{"formula": "Sc4CuAg3", "sg": "Im-3m", "xc": "LDA", "theoretical bandgap energy [eV]": 0.00}
{"formula": "BeCd2ZnS4", "sg": "R3m", "case": "-2.4% uniaxial strain along [11-20]", "xc": "DD-RSH-CAM", "theoretical bandgap energy [eV]": 3.00}